{"compound": "antiperovskite Cr3SnN", "method": "DFT-r2SCAN", "cell volume per atom [Å3/atom]": 13.9}
{"compound": "Sr2V3O8", "space_group": "C2/m", "method": "MACE-MPA-0 (machine-learned potential)", "Voigt–Reuss–Hill shear modulus [GPa]": 38.43, "E_Hill [GPa]": 103.1, "Poisson's ratio (Voigt–Reuss–Hill average)": 0.341, "polycrystalline longitudinal elastic wave velocity v_l [km s⁻¹]": 6.131, "S-wave velocity of the polycrystalline material [km s⁻¹]": 3.008, "θ_D from the mean sound velocity [K]": 420.2}
{"compound": "RuCoAg2Al6", "space_group": "P3m1, No. 156", "system": "at the lattice parameters of RuCoCu2Al6", "method": "DFT-PBEsol", "DOS within ~0.2 eV of E_F [states/eV per atom]": 0.315, "Voigt–Reuss–Hill shear modulus [GPa]": 83.14, "E_Hill [GPa]": 216.6, "C11 [GPa]": 286.5, "C12 [GPa]": 133.8, "C13 [GPa]": 112.6}
{"compound": "2H-ZnS", "system": "biaxially strained by -1.5% in the (11-20) plane", "method": "CHGNet 0.3.0 (machine-learned potential)", "strain energy [meV/atom]": 2.560, "average in-plane stress (σ_xx + σ_yy)/2 (tensile > 0) [GPa]": -1.337}